{"compound": "amorphous InGaZnO4", "system": "O atom (bonded to 1 In and 3 Zn; 2.46 Å from the defect) at an O vacancy holding one H (charge +1; as H on metal; the missing O was bonded to 2 In and 2 Zn; nearest metals In at 2.0 Å, Zn at 2.2 Å, Zn at 2.2 Å, In at 2.6 Å and Zn at 3.2 Å)", "method": "LAK on r2SCAN geometries", "remark": "such values missed their lab check; a learned potential made the glass", "¹⁷O QCC (C_Q) [MHz]": 1.83}